At the rev-vdW-DF2 level, an ordered monolayer of the carboxylic acid C5H10O2 (R-COOH → RCOO* + ½ H2, R = butyl) on clean TiN(100) surface (3.2 molecules/nm², 2 per cell) (remark: this kind of calculation missed its lab check; such changes were mostly too negative) shows a coating-induced work function change of 0.20 eV. At the optB88-vdW on rev-vdW-DF2 geometries level, an ordered monolayer of the phosphonic acid C4H11O3P (R-PO(OH)2 → RPO3H* + ½ H2, R = butyl) on pristine (110) facet of W (4.04 molecules/nm², 2 per cell) (remark: this kind of calculation missed its lab check; such changes were mostly too negative; noisy by about 0.05 eV) shows a coating-induced work function change of -2.93 eV. According to BEEF-vdW on rev-vdW-DF2 geometries, an ordered monolayer of the thiol C7H8S (R-SH → RS* + ½ H2, R = benzyl) on pristine (111) facet of Cu (5.21 molecules/nm², 2 per cell) (remark: this kind of calculation missed its lab check; without the metal adatoms that real thiolates bind; such changes were mostly too negative) has a coating-induced work function change of -1.13 eV. According to rev-vdW-DF2, an ordered monolayer of the aminosilane C15H35NSi (O-H* + R-SiMe2(NMe2) → O-SiMe2R* + HNMe2, R = undecyl) on α-Al<sub>2</sub>O<sub>3</sub>(0001) (hydroxylated, 15.3 μ-OH/nm²) (3.41 molecules/nm², 2 per cell) (remark: this kind of calculation missed its lab check; such changes were mostly too negative) has a work function shift relative to the uncoated surface, from the vacuum potential step in the absence of band bending of 0.45 eV. According to optB88-vdW on rev-vdW-DF2 geometries, an ordered monolayer of the phosphonic acid C18H39O3P (R-PO(OH)2 → RPO3* + H2, R = octadecyl) on pristine (110) facet of Mo (4.09 molecules/nm², 2 per cell) (remark: this kind of calculation missed its lab check; such changes were mostly too negative; noisy by about 0.05 eV) has a coating-induced work function change of -1.48 eV. At the rev-vdW-DF2 level, an ordered monolayer of the thiol C11H25NS (R-SH → RS* + ½ H2, R = 11-aminoundecyl) on pristine (111) facet of Au (5.49 molecules/nm², 2 per cell) (remark: this kind of calculation missed its lab check; without the metal adatoms that real thiolates bind; such changes were mostly too negative; without the herringbone reconstruction) shows a coating-induced work function change of -0.75 eV. At the r2SCAN+rVV10 on rev-vdW-DF2 geometries level, an ordered monolayer of the thiol C12H10S (R-SH → RS* + H*, R = biphenyl-4-yl, H* on a surface anion) on clean anatase TiO<sub>2</sub>(101) surface (3.45 molecules/nm², 2 per cell) (remark: this kind of calculation missed its lab check; such changes were mostly too negative; protons moved, so the layer isn't quite the equation's product) shows a work function shift relative to the uncoated surface, from the vacuum potential step in the absence of band bending of -0.84 eV. According to BEEF-vdW on rev-vdW-DF2 geometries, an ordered monolayer of the phosphonic acid C12H27O3P (R-PO(OH)2 → RPO3* + H2, R = dodecyl) on pristine (0001) facet of Ru (3.97 molecules/nm², 1 per cell) (remark: this kind of calculation missed its lab check; such changes were mostly too negative) has a coating-induced work function change of -0.92 eV. At the rev-vdW-DF2 level, an ordered monolayer of the phosphonic acid C12H27O3P (R-PO(OH)2 → RPO3H* + ½ H2, R = dodecyl) on pristine (111) facet of Ir (5.24 molecules/nm², 1 per cell) (remark: this kind of calculation missed its lab check; such changes were mostly too negative) shows a coating-induced work function change of -2.80 eV. At the r2SCAN+rVV10 on rev-vdW-DF2 geometries level, an ordered monolayer of the alkyne C10H18 (R-C≡CH → RCC* + ½ H2, R = octyl) on pristine (0001) facet of Co (4.76 molecules/nm², 1 per cell) (remark: this kind of calculation missed its lab check; such changes were mostly too negative) shows a coating-induced work function change of -1.43 eV. According to rev-vdW-DF2, an ordered monolayer of the carboxylic acid C19H38O2 (R-COOH → RCOO* + H*, R = octadecyl, H* on a surface anion) on clean Cu<sub>2</sub>O(111) surface (4.84 molecules/nm², 3 per cell) (remark: this kind of calculation missed its lab check; such changes were mostly too negative; a non-stoichiometric surface may be more stable; not every molecule is bonded to the surface; protons moved, so the layer isn't quite the equation's product; includes a rearrangement of the surface) has a work function shift relative to the uncoated surface, from the vacuum potential step in the absence of band bending of -1.56 eV. According to rev-vdW-DF2, an ordered monolayer of the sulfonic acid C4H10O3S (R-SO3H → RSO3* + H*, R = butyl, H* on a surface anion) on clean monoclinic HfO<sub>2</sub>(001) (2.53 molecules/nm², 2 per cell) (remark: this kind of calculation missed its lab check; such changes were mostly too negative; includes a rearrangement of the surface) has a work function shift relative to the uncoated surface, from the vacuum potential step in the absence of band bending of -1.44 eV.